- TiRh4Al3 [P4/mmm]: r2SCAN reflectance at a wavelength of 450 nm 46 %, reflectance at a wavelength of 550 nm 44 %, reflectance at a wavelength of 633 nm 41 %, reflectance at a wavelength of 650 nm 40 %